[HSE06] cubic CaF2, F-site S (S(F)) (remark: further charges may be stable): 300 K emission peak width (FWHM) for capture of a VBM hole by the -1 charge state = 0.72 eV
[r²SCAN with HSE06 band edges] Zn2Si2SbAs3 (C2), O on As's site, site 4c at 0.25 0.27 0.74, in the growth that favours it most: formation energy with the Fermi level at midgap = 2.40 eV